First-principles data

formula  symmetry  method  ΔH_f [eV per atom]
Cr₄CoGaSi₂  I4/mcm, tetragonal  r²SCAN  -0.2